According to rev-vdW-DF2, the band of the antisymmetric Si-H stretch of SiH3 bonded to Ge (2 modes per cell) at the reacting site after the step SiH3Cl(g) → SiH3* + Cl* (at the two atoms of one dimer (bare Ge and bare Ge)) on Si(001)-(2×1):H surface (termination intact outside the sites involved) (2.4 nm² cell) (remark: the product may have lower forms) has a mean bond distance of the stretching bonds of 1.495 angstrom.

According to r2SCAN+rVV10, HBr on p(2×2)-O/Ru(0001), 0.25 ML O in hcp hollows (coverage 0.99 per nm², intact) (remark: not checked against measurements; at best metastable, as a reacted form is lower in r2SCAN+rVV10) has an E_ads (negative for stable adsorption) of -0.84 eV.

At the HSE06-D3(BJ)//r2SCAN+rVV10 level, the reaction H2 → H* + H* (dissociative adsorption) on bare Al₂O₃(0001) (α phase) (1.37 nm² cell) (remark: r2SCAN+rVV10 missed its lab check on barriers) shows a forward reaction barrier from the adsorbed state of 0.76 eV, a ΔE_TS with reactants at infinite separation as reference of 0.51 eV and a reverse barrier of 1.08 eV.

According to r2SCAN+rVV10, (cyclopentadienyl)tris(dimethylamido)zirconium adsorbed on a full inhibitor layer of aniline (bound by aniline → C6H6N* + ½ H2; 2.0 per nm²), less one molecule per cell, on bare W(110) (1.48 nm² cell) (remark: not checked against measurements) has an adsorption energy for molecular (undissociated) adsorption, negative if favorable of -1.66 eV.